Simulation summary

Crystal & Symmetry & System & Functional & Result \\
\hline
SrZn2AlGe & I4mm, tetragonal & - & DFT-PBEsol & resistivity times mean free path, ρλ (in the basal plane) 17.27 10⁻¹⁶ Ω m²; resistivity times mean free path, ρλ (along c) 34.01 10⁻¹⁶ Ω m²; Poisson's ratio (Hill average) 0.212; longitudinal speed of sound in a polycrystal 4.756 km/s; transverse speed of sound in a polycrystal 2.876 km/s; elastic Debye temperature 349.6 K \\
TiVN & P4/mmm, tetragonal & on the lattice of TiTaN & DFT-r2SCAN & resistivity times mean free path, ρλ (in the basal plane) 15.96 10⁻¹⁶ Ω m²; resistivity times mean free path, ρλ (along c) 23.07 10⁻¹⁶ Ω m² \\
Rh2PtGa & P4/mmm, tetragonal & - & DFT-r2SCAN & resistivity times mean free path, ρλ (in the basal plane) 8.606 10⁻¹⁶ Ω m²; resistivity times mean free path, ρλ (along c) 7.142 10⁻¹⁶ Ω m² \\
face-centered cubic palladium & - & +0.8% uniaxial strain along [111] & optB88-vdW & resistivity times mean free path, ρλ (in the basal plane) 4.271 10⁻¹⁶ Ω m²; resistivity times mean free path, ρλ (along c) 4.656 10⁻¹⁶ Ω m²; energy relative to the unstrained cell 0.489 meV/atom; uniaxial stress, positive in tension 1.305 GPa \\
MoCu3 & P4/mmm, tetragonal & on the lattice of TaCu3 & DFT-PBEsol & resistivity times mean free path, ρλ (in the basal plane) 6.444 10⁻¹⁶ Ω m²; resistivity times mean free path, ρλ (along c) 12.19 10⁻¹⁶ Ω m² \\
Nb2PtNi & I4/mmm, tetragonal & - & DFT-r2SCAN & resistivity times mean free path, ρλ (in the basal plane) 7.503 10⁻¹⁶ Ω m²; resistivity times mean free path, ρλ (along c) 7.998 10⁻¹⁶ Ω m² \\
La2AuO2 & I4/mmm & - & DFT-PBEsol & resistivity times mean free path, ρλ (in the basal plane) 16.49 10⁻¹⁶ Ω m²; resistivity times mean free path, ρλ (along c) 318.2 10⁻¹⁶ Ω m²; Poisson's ratio (Hill average) 0.363 \\
BaAl2Zn2 & I4/mmm, tetragonal & - & DFT-r2SCAN & resistivity times mean free path, ρλ (in the basal plane) 11.85 10⁻¹⁶ Ω m²; resistivity times mean free path, ρλ (along c) 20.13 10⁻¹⁶ Ω m²; Poisson's ratio (Hill average) 0.208; longitudinal speed of sound in a polycrystal 4.649 km/s; transverse speed of sound in a polycrystal 2.821 km/s; elastic Debye temperature 330.1 K \\
CdY2ScN & P4/mmm, tetragonal & - & DFT-PBEsol & resistivity times mean free path, ρλ (in the basal plane) 20.01 10⁻¹⁶ Ω m²; resistivity times mean free path, ρλ (along c) 18.54 10⁻¹⁶ Ω m²; Poisson's ratio (Hill average) 0.225; longitudinal speed of sound in a polycrystal 5.589 km/s; transverse speed of sound in a polycrystal 3.331 km/s; elastic Debye temperature 402.9 K \\
iridium monoboride & P4/nmm, tetragonal & - & DFT-r2SCAN & resistivity times mean free path, ρλ (in the basal plane) 9.169 10⁻¹⁶ Ω m²; resistivity times mean free path, ρλ (along c) 25.33 10⁻¹⁶ Ω m² \\
Zr2PdIn & P4/mmm, tetragonal & - & DFT-r2SCAN & resistivity times mean free path, ρλ (in the basal plane) 11.69 10⁻¹⁶ Ω m²; resistivity times mean free path, ρλ (along c) 13.95 10⁻¹⁶ Ω m² \\
Zn2InN & R-3m, rhombohedral & - & DFT-PBEsol & resistivity times mean free path, ρλ (in the basal plane) 14.85 10⁻¹⁶ Ω m²; Poisson's ratio (Hill average) 0.302; longitudinal speed of sound in a polycrystal 4.302 km/s; transverse speed of sound in a polycrystal 2.291 km/s; elastic Debye temperature 310.9 K \\